Simulation summary

monoclinic Sc₃Sb₂Se (C2/m), (10-1) surface plane; r²SCAN; molecular H₂ adsorption energy (DFT, r2SCAN): -0.20 eV
Sr5Ga6O14 (P21/c); r²SCAN; shear modulus μ: 37 GPa; elastic modulus (E): 100 GPa